First-principles data

Sn substituted for Cu at the (211) twin boundary of θ-phase CuAl2, one solute atom per 0.74 nm²; DFT-PBEsol (remark: not checked against measurements; a lower, rearranged form isn't counted); Rice-Wang change in cleavage work per impurity atom (negative when embrittling), impurity at its minimum-energy site on either cleaved surface: -2.07 eV
surface reaction SiI3OC(CH3)(CHC(CH3)(O))(ads) → acac(ads) + SiI3(ads) on IrSi(011) with Si termination (lattice parameters b < a < c), acac: acetylacetonate; optB88-vdW//rev-vdW-DF2 (remark: not checked against measurements; a lower, chelated state may have been missed); ΔE of reaction with adsorbates at infinite separation: -0.71 eV
HfB12 in Fm-3m, #225, r2SCAN structure; DFT-r2SCAN; product of bulk resistivity and electron mean free path, ρ₀λ, for constant mean free path: 13.0 ×10⁻¹⁶ Ω m²
neutral Sr atom interacting with a neutral W atom in vacuum, lowest electronic state found, classical scattering by the repulsive part of the potential, Sr striking W at rest, by laboratory energy; scalar-relativistic r2SCAN (remark: not checked against measurements); nuclear stopping cross-section Sn(E) at E = 148 eV: 325 eV Å²; nuclear stopping cross-section Sn(E) at E = 443 eV: 629 eV Å²; nuclear stopping cross-section Sn(E) at E = 1477 eV: 1190 eV Å²; nuclear stopping cross-section Sn(E) at E = 4430 eV: 1980 eV Å²
gas-phase reaction Sn(OMe)4 + H2O → Sn(OH)(OMe)3 + MeOH; transition-state theory on PBE0-D3(BJ) (remark: not checked against measurements; the saddle lies below the separated products; the reactants first form a complex; the barrier from the reactants' complex may be much higher); log10 of the effective first-order rate constant in s⁻¹ for 100 Pa of coreactant at 200 °C: 3.8; log10 of the effective first-order rate constant in s⁻¹ for 100 Pa of coreactant at 300 °C: 3.5; log10 of the effective first-order rate constant in s⁻¹ for 100 Pa of coreactant at 400 °C: 3.4
Al(CH3)2(a) → Al(CH3)(a) + CH3(a) on the copper (111) surface; optB88-vdW//rev-vdW-DF2 (remark: this method puts whole depositions too far uphill); ΔE of reaction with adsorbates at infinite separation: 0.38 eV
5-atom Ti cluster on α-cristobalite SiO2(101) at 4.9 F nm⁻², lowest flat-lying form; r2SCAN+rVV10 (remark: its magnetic state differs between methods; the flat form isn't level); minimum Ti–Ti distance within the cluster: 2.40 Å; d_min to surface O: 2.10 Å; Q_Bader of the cluster: 1.95 e; μ_spin(cluster), Hirshfeld: 5.8 μ_B; E_adh, frozen free-cluster reference (positive = bound): 3.94 eV
N on O's site in amorphous InGaZnO4 (cooled at 270 K/ps), at an O site originally bonded to Ga at 1.82 Å, In at 2.13 Å, In at 2.18 Å; DFT-HSE06 (remark: a learned potential made the glass; not checked against measurements, and a related check on crystals missed; a single hole may be bound too weakly; one site in one model); defect correlation energy U_eff: 0.54 eV
interstitial O at a high-Σ asymmetric grain boundary in bcc Mo (Σ75, (3 -4 0)/(2 -11 10), 52.2°), site ranked 42 of 142 from the most stable by a learned potential, 0.67 solute atoms per nm²; DFT-r2SCAN; shortest oxygen-molybdenum distance: 2.05 Å; Bader charge of the O solute: -1.27 e; Voronoi volume of the oxygen solute atom: 10.9 Å3
the Σ13 (31-40) twin boundary in WC-type TaN; DFT-r2SCAN (remark: not checked against measurements; a lower structure may exist); grain boundary energy per unit area: 2.089 J m⁻²; area-normalized excess volume: 0.30 Å
(100)-oriented Cu2O carrying 5.6 OH/nm² in bridge sites (simulating copper's native oxide) relative to an amorphous SiO2 substrate carrying 4.1 OH/nm², initial uptake of MoCl5 after the inhibitor butylphosphonic acid (100 Pa; a layer with a one-molecule gap in each cell wherever it stays), precursor at 10 Pa; transition-state theory on r2SCAN+rVV10 (no better than guessing on published processes) (remark: this method missed its lab check on sticking probabilities; first steps on ideal surfaces, not a film's selectivity; one patch of a glass that a learned potential made; the slab has a lower form; this approach missed its lab check on selectivity; uptake on oxidised Cu is rough); base-10 logarithm of the oxidized-Cu-to-SiO2 uptake rate ratio at 250 °C: -9.3; base-10 logarithm of the oxidized-Cu-to-SiO2 uptake rate ratio at 400 °C: -7.2; base-10 logarithm of the oxidized-Cu-to-SiO2 uptake rate ratio at 550 °C: -5.9
stack of α-In2Se3-type In2S3 (fourfold side up), α-In2Se3-type In2S3 (fourfold side down) and α-In2Se3-type In2S3 (fourfold side up) (bottom to top) in AcBbA BcCaB CbAaC stacking, sites lettered from the bottom, anions in capitals; HSE06 on r2SCAN+rVV10 geometries (remark: not checked against measurements); VBM relative to the vacuum level above (at 0.39 of the way from Γ to K): -5.995 eV; fraction of the VBM probability density in layer 1 from the bottom: 0.00 %; fraction of the VBM probability density in layer 2 from the bottom: 50 %; fraction of the VBM probability density in layer 3 from the bottom: 50 %; CBM energy at the Γ point referenced to the top-surface vacuum level: -4.213 eV; fraction of the CBM probability density in layer 1 from the bottom: 41 %
bare Pt(111) surface, reaction Hacac → acac* + H* (by O-H scission; Hacac = acetylacetone (enol)), 1.07 nm² cell, gas at 10 Pa; transition-state theory on rev-vdW-DF2//r2SCAN+rVV10 (remark: this method missed its lab check on sticking probabilities; its electronic state is in doubt); activation energy for reaction out of the adsorbed state from the Arrhenius equation at 250 °C: 0.57 eV; base-10 logarithm of the unimolecular rate constant from the adsorbed state in s⁻¹ at 250 °C: 9.3; log10(k_−1/s⁻¹) for the reverse step at 250 °C: 11.6; log10 of the reaction probability at 250 °C: -0.3
layered hexagonal Al0.75Sc0.25N doped with 16.7 cat% Gd, held flat, stress-free, one quasi-random Al28Sc12Gd8N48 cell; DFT-r2SCAN (remark: not checked against measurements); energy difference from the wurtzite phase, E − E_wurtzite: 150.8 meV per formula unit
electron-impact cracking of HfCl3I gas to HfCl2I⁺ + Cl + 2e⁻; PBE0-D3(BJ)//ωB97X-D3(BJ) (remark: not checked against measurements); Eth (thermochemical, 0 K): 12.75 eV
AlN in P63mc, In on Al's site at the I1 stacking fault on (0001), charge 0; DFT-r2SCAN; QTAIM charge of In in the site adjacent to the fault plane: 1.55 e; nearest-neighbour distance of In at the site closest to the fault plane: 2.093 Å; Bader charge of In far from the fault: 1.56 e; nearest-neighbor distance of In far from the fault: 2.092 Å; V_rel (far from the fault): 8.9 Å3
Ga2O3 (amorphous), Ga atom (neighbours O at 1.83, 1.86 and 1.91 Å; nearest metal Ga at 2.74 Å; 1.73 Å from the defect) with the most spin in its sphere at an O vacancy (charge +1; the missing O was bonded to 3 Ga; nearest metals Ga at 1.7 Å, Ga at 1.7 Å, Ga at 1.8 Å, Ga at 3.7 Å and Ga at 3.7 Å); LAK on r2SCAN geometries (remark: not checked against measurements; a learned potential made the glass; the isotropic part lacks core polarization; this form is never the stable one in HSE06); isotropic ⁶⁹Ga hyperfine interaction A_iso: 1471 MHz; smallest-magnitude ⁶⁹Ga A-tensor principal value: 1405 MHz; intermediate-magnitude principal component of the gallium-69 hyperfine interaction: 1407 MHz; largest-magnitude principal component of the gallium-69 hyperfine interaction: 1602 MHz
Ho-doped, O-deficient tetragonal Hf0.5Zr0.5O2 (P42/nmc) with Ho on 6.25% of cation sites and compensating vacancies on 1.56% of O sites, stress-free, one quasi-random Hf15Zr15Ho2O63 cell; r2SCAN+rVV10; Ho effective coordination number: 7.7; mean interatomic distance from Ho to its bonded neighbors: 2.315 Å; Hf effective coordination number: 6.6; mean interatomic distance from Hf to its bonded neighbors: 2.138 Å; Zr effective coordination number: 6.9; mean interatomic distance from Zr to its bonded neighbors: 2.162 Å
Si-terminated MnP-type NiSi(001) with one adsorbed Cl atom per cell, cut with its top layer 0.59 Å above the next (Ni) layer, 103 Å² surface cell; DFT-r2SCAN (remark: not checked against measurements; the bare face reconstructs in this cell); fraction of reflected electrons with conserved in-plane wavevector: 0.70; fraction of electrons reflected into a different band: 0.31
wurtzite AlN with 16.7% Be and 16.7% Hf on the cation sublattice, stress-free, one quasi-random Al32Be8Hf8N48 cell, uniform polarization reversal through the layered hexagonal structure; r2SCAN+rVV10; average anion displacement relative to the cations: 1.078 Å; path-averaged dynamical charge of the anion: -2.94 e
the Σ3 (22-1)/(001)[1-10] asymmetric tilt grain boundary in bcc Ta; DFT-PBEsol (remark: the same calculation in r2SCAN missed its lab check); grain boundary energy per unit area: 0.933 J m⁻²
non-crystalline Ga-Zn oxide of metal composition Ga:Zn = 1:1, O atom (bonded to 3 Ga at 1.86 to 1.93 Å), defect-free, quenched sample 2; LAK on r2SCAN geometries (remark: such values missed their lab check; a learned potential made the glass); ¹⁷O QCC (C_Q): 5.03 MHz
bare GaN(10-10), N atom (in C2H6N; bonded to 2 C, and to 2 Ga of the surface) of the adsorbed product of the step Hf(NMe2)4 → Hf(NMe2)3* + NMe2*, coverage 1.01 per nm²; PBEsol ΔSCF on r2SCAN+rVV10 geometries (remark: not checked against measurements; the product may have lower forms); N 1s core-level shift with respect to N bound to 2 C and Hf in gas-phase Hf(NMe2)4: 0.39 eV
gas-phase ligand exchange Pt(MeCp)(CH3)3 + Si2H6 → PtH(MeCp)(CH3)2 + CH3SiH2SiH3; r2SCAN-D4//ωB97X-D3(BJ) (remark: not checked against measurements; part of the path wasn't followed, so the barrier may be higher); activation enthalpy at 298 K relative to the separated reactants on the singlet surface: 104.7 kJ mol⁻¹
non-crystalline In-Ga oxide of metal composition In:Ga = 2:1, H atom (neighbours In at 1.86 Å (which has 6 O), In at 2.11 Å (3 O); nearest O at 2.47 and 2.62 Å) at an O vacancy holding one H (charge -1; as H on metal; the missing O was bonded to 2 In and 1 Ga; nearest metals In at 1.4 Å, In at 1.9 Å, Ga at 2.2 Å, In at 3.4 Å and In at 3.4 Å); LAK on r2SCAN geometries (remark: such values missed their lab check, which had only other elements; a learned potential made the glass; metals trap two of the electrons, and in HSE06 such forms are almost never as stable as charge +1); ²H C_Q: 0.042 MHz; asymmetry parameter η of the electric field gradient tensor: 0.19
polar orthorhombic (Pca21) ZrO2 with Sb on 18.8% of the cation sites and compensating vacancies on 4.69% of the O sites, stress-free, one quasi-random Zr26Sb6O61 cell; r2SCAN+rVV10 (remark: not checked against measurements); mean high-frequency relative permittivity: 5.31
neutral K atom interacting with a neutral Sc atom in vacuum, lowest electronic state found, relative to the separate atoms; scalar-relativistic LDA (remark: not checked against measurements); interatomic potential energy U(r) at r = 1.8 Å: 3.947 eV; interatomic potential energy U(r) at r = 2 Å: 1.661 eV; interatomic potential energy U(r) at r = 2.2 Å: 0.601 eV; interatomic potential energy U(r) at r = 2.4 Å: 0.053 eV; interatomic potential energy U(r) at r = 2.6 Å: -0.274 eV; interatomic potential energy U(r) at r = 2.8 Å: -0.467 eV
beta-Si3N4, Ta interstitial, charge 0, spin 1/2, about S6 symmetry, nucleus: Si with 4 N at 1.73 to 1.74 Å, 5.76 Å from the atom with the most spin, mean of 6 alike; PBEsol on HSE06 geometries; Voronoi atomic spin population ρ: 0.000 electrons
bare W(110) surface, reaction Hf(MeCp)2Me(OMe) → Hf(MeCp)2(OMe)* + Me* (Hf(MeCp)2Me(OMe) = methoxo(methyl)bis(methylcyclopentadienyl)hafnium) at a full inhibitor layer of bis(dimethylamino)dimethylsilane (bound by SiMe2(NMe2)2 → SiC4H12N* + C2H6N*; 1.3 per nm²), 1.48 nm² cell, gas at 10 Pa; transition-state theory on r2SCAN+rVV10 (remark: not checked against measurements; an unconfirmed saddle; the inhibitors move aside, over an unknown barrier; with estimated vibrations); base-10 logarithm of the Arrhenius A factor for reaction from the adsorbed precursor state in s⁻¹ at 250 °C: 9.7; base-10 logarithm of the unimolecular rate constant from the adsorbed state in s⁻¹ at 250 °C: -9.0
the gas-phase dissociative ionization e⁻ + ReO2Cl → ReOCl⁺ + O + 2 e⁻; B2GP-PLYP-D3(BJ)//ωB97X-D3(BJ) (remark: not checked against measurements); Eth (thermochemical, 0 K): 16.08 eV
a-HfO2 with a surface OH coverage of 6.7 per nm², (cyclopentadienyl)tris(dimethylamido)hafnium adsorbed on a full inhibitor layer of trimethoxy(propyl)silane (bound by Si(nPr)(OMe)3 + H* → SiC5H13O2* + CH4O; 2.5 per nm²), less one molecule per cell,, 1.19 nm² cell; rev-vdW-DF2//r2SCAN+rVV10 (remark: not checked against measurements; one patch of a glass that a learned potential made); non-dissociative adsorption energy (negative if bound): -0.92 eV
aqueous Ge–Si oxidation reaction between H2O2 and the GeH3–SiH3 molecular cluster model of SiGe, 3 further explicit waters, etchant at 1 mol/L, multistep oxidation; PBE0-D3(BJ)/SMD//B3LYP-D4 (remark: this method missed its lab check); ΔG(separated reactants → reactant complex) at 25 °C: 25.3 kJ mol⁻¹; G(intermediate) − G(separated reactants) with the bond still intact at 25 °C: 97.1 kJ mol⁻¹; Gibbs energy of the second transition state relative to the separated reactants (Ge-O forms, Ge-Si breaks, O-O breaks and H transfer, 25 °C): 121.7 kJ/mol; Gibbs free energy change from the separated reactants to the product complex at 25 °C: -385.4 kJ mol⁻¹